Computed values

CuPt-ordered InAlP2 (R3m), (11-20) surface, 6.0 Å film
functional: PBE0@PBE
ionization energy: 6.24 eV

AlAs3Ga5P3 (#6), neutral P vacancy (VP) (site 1 of 3), supercell of 24 atoms
functional: r2SCAN
remark: doubtful: the moment doesn't fit the electron count, so bands are partly filled on this k-mesh
net magnetic moment of the simulation cell (spin only): 0.862 Bohr magnetons
maximum spin magnetic moment on a single atom: 0.092 Bohr magnetons

GaInP2 (#156)
functional: PBEsol
cell parameter a: 7.988 Å
unit cell dimension c: 6.551 Å

Ge2PdPt3Si2 (#6), Ga-for-Ge substitution (GaGe) (site 2 of 2), x_Ga = 12.5%
functional: PBEsol
DOS near E_F (about ±0.4 eV): 0.251 states/eV per atom